First-principles data

Calculations on Fe$_2$Na$_2$OSe$_2$ (I4/mmm) with DFT (r2SCAN) yield a mean density of states in a window of roughly ±0.2 eV centred on E$_F$ of 0.314 states/eV per atom, a spin polarization ratio near the Fermi energy of -99.94 %, an arithmetic mean of the Voigt and Reuss shear moduli of 29.94 GPa, an E$_{Hill}$ of 77.04 GPa, a c$_{11}$ of 119.7 GPa and a c$_{12}$ of 61.77 GPa. With r2SCAN+D3(BJ), we obtain for substitutional Ca on the Rb site (site 2 of 2) in ordered Rb₀.₈K₀.₂H (R3̄m, No. 166) (1 in every 12 substituted) an energy of substitution of 0.32 eV. Calculations on the (110) surface of AlCoCuTa (F$\bar{4}$3m) (6.3 Å thick film) with r2SCAN+rVV10 yield a computed energy band gap of 0.00 eV. Calculations on a Sb$_\text{i}$[0] center in ISSb (C2/m) (supercell size: 36 atoms) with r2SCAN+D3(BJ) yield a maximum atomic displacement in the host lattice of 0.828 angstrom. With DFT (r2SCAN), we obtain for the (11$\bar{2}$0) surface of CHf$_6$N$_2$ (P$\bar{3}$1m) (5.6 Å thick film) a surface energy γ of 2.66 J/m^2. Calculations on the (11-20) surface of K2PbSnAs2 (P3m1) (4.2 Å film) with HISS+SOC yield an electron affinity of 2.47 eV. With DFT-PBEsol, we obtain for the (100) surface of CoNi$_2$Pt (I4/mmm) (9.0 Å thick film) a surface energy γ of 2.57 J/m^2. Calculations on a two-dimensional crystal of I$_2$Mg$_2$Se with hybrid DFT (HSE06) yield an electron affinity of 3.29 eV. With OFR2, we obtain for a V$_\text{Pt}$[0] center (next to 1 Pt and 4 Sb) in BaPt$_2$Sb$_2$ (C2/m) (40-atom simulation cell, with respect to the elemental phases) (remark: doubtful: it includes the strain energy of another functional's geometry) a defect formation energy of 0.54 eV. Calculations on Ag3SbSe3Te (R3m) with SCAN yield a computed energy band gap of 0.84 eV. With PET-OMAD-S+D3(BJ) (machine-learned potential), we obtain for a V$_\text{Pt}$[0] center (next to 6 S) in Hf$_3$Pt$_2$S$_3$Se$_7$ (P3m1) (45-atom simulation cell, with respect to the elemental phases) a defect formation energy of 4.23 eV. Calculations on a La$_\text{Au}$[0] center in AuLaYZn (F$\bar{4}$3m) (32-atom simulation cell, with respect to the elemental phases) with optPBE-vdW yield a defect formation energy of 2.50 eV. Calculations on a Sn$_\text{V}$ center in AgCs$_2$S$_4$V (Fddd) (25% Sn doping) with GAM yield a maximum site-projected spin moment of 0.086 μ_B. Calculations on a sheet of NbWTe4 with DFT-PBEsol yield a WF of 5.01 eV. Calculations on the (10$\bar{1}$0) surface of CdMgSe$_3$Zn (P6$_3$mc) (7.2 Å thick film) with r2SCAN+D3(BJ) yield an ionization energy of 5.94 eV. Calculations on As substituting for Se in Mg2CdZnSe4 (I-42m) (1 in 16) with DFT-PBEsol (remark: doubtful) yield a total magnetization of the cell of 0.333 μ_B and a maximum site-projected spin moment of 0.107 μ_B.